Q: What does HSE06 ΔSCF on r²SCAN+rVV10 geometries give for a surface Ge atom (bonded to 3 Ge, and to C of the adsorbate; 0.5 Å below the adsorbate-free surface's top heavy atom) beside intact adsorbed RuCp2 on bare Ge(100), with buckled dimers (p(2×2)) (coverage 0.78 per nm²) (remark: its lab check passed, but had no case like this; partly dissociated, with a bond stretched by over 18%; a 3p hole stands in for the 3d one)?
A: The Ge 3d5/2 binding energy (referenced to the vacuum level of the adsorbate-free surface, calibrated to one measured line) is 33.78 eV and the Ge 3d5/2 core-level shift with respect to the substrate line is -0.04 eV.